Computed values

[r²SCAN+rVV10//rev-vdW-DF2] CH2CH2I(ads) → C2H4(ads) + I(ads) on the Pt(111) surface (remark: the same calculation in rev-vdW-DF2 missed its lab check): activation barrier from the adsorbed reactant = 0.06 eV
[DFT-HSE06] germanium vacancy close to the Ge(001)/SiO2 interface, 3.4 Å into the Ge from interface 1, at a site bonded to 4 Ge (remark: one site in one model; one charge is only metastable; not converged with the cell's size; this method missed its lab check): transition level above valence band of Ge (-2/-3) = 0.80 eV, transition level below conduction band of Ge (-2/-3) = -0.13 eV, transition level above valence band of amorphous SiO2 (-2/-3) = 4.19 eV, transition level below conduction band of amorphous SiO2 (-2/-3) = 3.28 eV, transition level above valence band of Ge (-3/-4) = 1.06 eV, transition level below conduction band of Ge (-3/-4) = -0.40 eV